Within HSE06, AgCdHgBSe4 (I-4) (+1% uniaxial strain along [100]) is found to have a calculated VBM–CBM gap of 0.9 eV.
Within rev-vdW-DF2, NbPtS2Te2 (P2/m, No. 10) is found to have a calculated VBM–CBM gap of 0.0 eV.
Within TASK, O4SiTi (I4_1/a, No. 88) (+3% strain applied along the [110] axis) is found to have a calculated VBM–CBM gap of 3.1 eV.
Within HSE06, 4BS (O8Pb5S) ((001) in-plane biaxial strain of +2%, no out-of-plane cell relaxation) is found to have a calculated VBM–CBM gap of 3.4 eV.
MoAlO2 (R-3m) (at 4 GPa) was studied in HSE06, where its calculated VBM–CBM gap equals 0.0 eV.
Within r2SCAN, Cd2MgO4Sn (Imm2, No. 44) (under 10 GPa) is found to have a calculated VBM–CBM gap of 0.0 eV.
Cr5N6Sc (C2/m, No. 12) (under 4 GPa) was studied in r2SCAN, where its calculated VBM–CBM gap equals 0.0 eV.
matlockite-type BiBrO (biaxial ε∥ = -1.5%, (001) plane) was studied in HSE06+D3, where its calculated VBM–CBM gap equals 3.3 eV. In experiments on unstrained BiBrO (matlockite (PbFCl type), P4/nmm), the band gap is 2.8 eV (approximate).